Simulation summary

Q: What does HSE06 give for the amorphous Al₂O₃/bixbyite In₂O₃(001) interface with one nearby In atom replaced by Si (located in bixbyite-type In₂O₃ at a distance of 3.7 Å from interface 1) (remark: one site in one model; shallow levels aren't counted)?
A: The charge state q of lowest formation energy for EF from VBM to CBM of bixbyite In₂O₃ is 1 e.